At the LAK on r2SCAN geometries level, bulk AlAs (F-43m) in which Ge substitutes for 6.25% of the As (N_Ge = 1.4×10²¹ cm⁻³) (periodic dopants in the neutral charge state, lattice vectors of the r2SCAN-relaxed undoped host, spin-orbit effects omitted) (remark: not checked against measurements) shows a ΔE$_C$ on doping, lowest sublevel of the split edge of 0.068 eV, a fraction of conduction-band-edge spectral weight in the lowest of the split levels of 66 %, an energy shift on doping of the second-lowest component of the split conduction band minimum of 0.108 eV and a spectral weight of the second-lowest level formed by splitting of the conduction band edge E$_c$ of 33 %. At the LAK on r2SCAN geometries level, InGaZnO$_4$ in the R3m structure with 11.1% Se occupancy of the Ga positions (dopant density 1.4×10²¹ cm⁻³) (host crystal with unmixed Ga and Zn layers at its undoped r2SCAN lattice constants, regularly spaced neutral dopants on sites with mirror symmetry only, without spin-orbit effects) (remark: not checked against measurements; another form is close in energy, and other methods may prefer it) shows a shift upon doping of the lowest component of the split minority-spin CBM of -2.011 eV, a spectral weight of the lowest component of the split conduction band minimum in the minority-spin channel of 12 %, a doping-induced shift of the second-lowest level of the split conduction band edge (minority spin) of 0.385 eV and a spectral weight of the next-to-lowest minority-spin level formed by the splitting of the bottom of the conduction band of 78 %. At the r2SCAN level, MgZnO$_2$ (Pmc2₁) with 3.12% Sb on the Zn site, 6.6×10²⁰ Sb atoms/cm³ (ordered alloy, neutral dopant supercell, cell not relaxed after doping (undoped r2SCAN lattice), m site, no spin-orbit) (remark: not checked against measurements; another form is close in energy, and other methods may prefer it) shows a ΔE$_C$ on doping, lowest sublevel of the split edge of -1.565 eV, a fraction of conduction-band-edge spectral weight in the lowest of the split levels of 19 %, an energy shift on doping of the second-lowest component of the split conduction band minimum of 0.225 eV and a spectral weight of the second-lowest level formed by splitting of the conduction band edge E$_c$ of 80 %. According to TASK on r2SCAN geometries, As-site-doped AlAs (F-43m) with 6.8×10²⁰ Si atoms per cm³ (3.12% of that sublattice) (periodic dopants in the neutral charge state, lattice vectors of the r2SCAN-relaxed undoped host, spin-orbit effects omitted) (remark: not checked against measurements) has a ΔE$_C$ on doping, lowest sublevel of the split edge of 0.014 eV, a fraction of conduction-band-edge spectral weight in the lowest of the split levels of 67 %, an energy shift on doping of the second-lowest component of the split conduction band minimum of 0.073 eV and a spectral weight of the second-lowest level formed by splitting of the conduction band edge E$_c$ of 33 %. According to LAK on r2SCAN geometries, diamond (Fd-3m) with Sn on 1.56% of the C sites (2.8×10²¹ cm⁻³) (periodic array of neutral dopants, at the undoped r2SCAN lattice, no spin-orbit coupling) (remark: not checked against measurements) has a ΔE$_C$ on doping, lowest sublevel of the split edge of -0.100 eV, a fraction of conduction-band-edge spectral weight in the lowest of the split levels of 48 %, an energy shift on doping of the second-lowest component of the split conduction band minimum of 0.041 eV and a spectral weight of the second-lowest level formed by splitting of the conduction band edge E$_c$ of 42 %. According to TASK on r2SCAN geometries, sulfur-doped GaAlAs$_2$ (P-4m2) containing 6.8×10²⁰ cm⁻³ of substitutional S_As (3.12% of that sublattice) (ordered alloy, periodic dopants in charge state q = 0, undoped lattice parameters from r2SCAN, w/o SOC) (remark: not checked against measurements) has a ΔE$_C$ on doping, lowest sublevel of the split edge of -0.191 eV, a fraction of conduction-band-edge spectral weight in the lowest of the split levels of 38 %, an energy shift on doping of the second-lowest component of the split conduction band minimum of -0.063 eV, a spectral weight of the second-lowest level formed by splitting of the conduction band edge E$_c$ of 47 %, an energy shift due to doping of the third-lowest-lying level of the split conduction band bottom of 0.098 eV and a spectral weight of the third-lowest split conduction-band-edge level of 10 %. According to LAK on r2SCAN geometries, substitutionally O-doped InAlP$_2$ (P-4m2, 3.12% of P sites, 6.8×10²⁰ cm⁻³) (ordered alloy, periodic dopants in charge state q = 0, undoped lattice parameters from r2SCAN, w/o SOC) (remark: not checked against measurements) has an energy change from undoped to doped crystal for the lowest majority-spin sublevel of the conduction band minimum of 0.034 eV, a spectral weight of the lowest majority-spin level of the split conduction band minimum of 50 %, a dopant-induced energy shift of the second-lowest level arising from conduction-band-edge splitting in the majority-spin channel of 0.128 eV and a spectral weight of the second-lowest component of the split conduction band edge, spin majority of 36 %. According to LAK on r2SCAN geometries, Se-substituted SnO$_2$ (P42/mnm, Sn-site dopant fraction x = 4.17%, N_Se = 1.1×10²¹ cm⁻³) (periodic dopants in the neutral charge state, lattice vectors of the r2SCAN-relaxed undoped host, spin-orbit effects omitted) (remark: not checked against measurements; the conduction band edge is ill-defined) has a ΔE$_C$ on doping, lowest sublevel of the split edge of -1.757 eV, a fraction of conduction-band-edge spectral weight in the lowest of the split levels of 25 %, an energy shift on doping of the second-lowest component of the split conduction band minimum of 0.451 eV and a spectral weight of the second-lowest level formed by splitting of the conduction band edge E$_c$ of 72 %.